First-principles data

CsO$_{2}$Tl (#122) was studied in AFQMC on cohesion (against r2SCAN), where its AFQMC correction to the cohesive energy equals 0.06 eV atom⁻¹.
CaS$_{2}$Sr (#141) was studied in AFQMC on cohesion (against r2SCAN), where its AFQMC correction to the cohesive energy equals -0.06 eV atom⁻¹.
F$_{6}$SrTi (#87) was studied in AFQMC on cohesion (against r2SCAN), where its AFQMC correction to the cohesive energy equals -0.12 eV atom⁻¹.
B$_{2}$GeMgO$_{6}$ (#148) was studied in AFQMC on cohesion (against r2SCAN), where its AFQMC correction to the cohesive energy equals -0.02 eV atom⁻¹.
AuGeP (#9) was studied in AFQMC on cohesion (against r2SCAN+rVV10), where its AFQMC correction to the cohesive energy equals -0.18 eV atom⁻¹.
Within AFQMC on cohesion (against r2SCAN), AlGaO$_{3}$ (#161) is found to have an AFQMC correction to the cohesive energy of 0.03 eV atom⁻¹.
Within AFQMC on cohesion (against r2SCAN), MgO$_{4}$Sc$_{2}$ (#227) is found to have an AFQMC correction to the cohesive energy of -0.04 eV atom⁻¹.
HgMoSe$_{2}$ (#160) was studied in AFQMC on cohesion (against r2SCAN+rVV10), where its AFQMC correction to the cohesive energy equals 0.19 eV atom⁻¹.
Within AFQMC on cohesion (against r2SCAN), B1 AlN is found to have an AFQMC correction to the cohesive energy of 0.01 eV atom⁻¹.
B$_{4}$Ru (#137) was studied in AFQMC on cohesion (against r2SCAN), where its AFQMC correction to the cohesive energy equals -0.04 eV atom⁻¹.
ZrGeO4 (I41/a) was studied in AFQMC on cohesion (against r2SCAN), where its AFQMC correction to the cohesive energy equals 0.10 eV atom⁻¹.
AlBe$_{2}$LiO$_{4}$ (#166) was studied in AFQMC on cohesion (against r2SCAN), where its AFQMC correction to the cohesive energy equals -0.05 eV atom⁻¹.